DFT results

LDA predicts that AgSc2AsSe2 in I-4m2, No. 119 (remark: without LO-TO splitting) has a top zone-centre optical mode of 279 1/cm.